First-principles data

Q: What does PET-OMat-S (machine-learned potential) give for a neutral Hf vacancy (next to 4 C and 2 N) in HfZrCN in P4mm (48-atom cell, from the pure elements)?
A: The defect formation energy is 5.59 eV.

Q: What does hybrid DFT (HSE06) give for a neutral Au-on-Ni antisite defect in Au4 Cu2 Ni1 in I4/mmm, tetragonal (pure-element reservoirs, 28-atom supercell) (remark: doubtful: it includes the strain energy of another functional's geometry)?
A: The defect formation energy is 0.03 eV.

Task: estimate the MS2 result for a neutral Pb vacancy in Rh3InPbS2 in R-3m (28-atom cell, from the pure elements) (remark: doubtful: it includes the strain energy of another functional's geometry).
Answer: defect formation energy 2.90 eV

Q: What does hybrid DFT (HSE06) give for a neutral Mg-on-Ni antisite defect in Mg1 Ni1 in P63/mmc, hexagonal (Ni-rich environment, 36 atoms per supercell) (remark: doubtful: it includes the strain energy of another functional's geometry)?
A: The defect formation energy is 0.79 eV.

Task: estimate the MACE-MPA-0 (machine-learned potential) result for a neutral Al vacancy (12-fold site) in FeAl2 in Fd-3m (24-atom cell, Al-rich).
Answer: defect formation energy 1.71 eV

Q: What does hybrid DFT (HSE06) give for a neutral Ni vacancy in NiAu2In in P4/mmm (32-atom cell, from the pure elements) (remark: doubtful: it includes the strain energy of another functional's geometry)?
A: The defect formation energy is 0.10 eV.

Task: estimate the hybrid DFT (HSE06) result for a neutral Pt vacancy defect in In1 Pt3 in P63/mmc, hexagonal (In-rich environment, 24 atoms per supercell) (remark: doubtful: it includes the strain energy of another functional's geometry).
Answer: defect formation energy 0.42 eV

Q: What does DFT (r2SCAN) give for a neutral Mg vacancy defect (site 3 of 3) in Au6 Hf1 Mg5 in P-1, triclinic (pure-element reservoirs, 24-atom supercell)?
A: The defect formation energy is 1.78 eV.

Q: What does DFT (PBEsol) give for a neutral Sc-on-Ag antisite (site 2 of 2) in Sc3PdAg3O8 in C2/m (30-atom cell, from the pure elements)?
A: The defect formation energy is -5.40 eV.

Q: What does hybrid DFT (HSE06) give for a neutral native N interstitial in Al1 B3 N4 in P-43m, cubic (pure-element reservoirs, 32-atom supercell)?
A: The defect formation energy is 5.61 eV.

Q: What does optB88-vdW give for a neutral W vacancy (site 1 of 3) in TaW5Mo2 in Pbam (32-atom cell, from the pure elements) (remark: doubtful: it includes the strain energy of another functional's geometry)?
A: The defect formation energy is 3.60 eV.

Task: estimate the r2SCAN+SOC result for a neutral Pt vacancy (9-fold site) in YPt3P in Pm (30-atom cell, from the pure elements) (remark: doubtful: it includes the strain energy of another functional's geometry).
Answer: defect formation energy 1.75 eV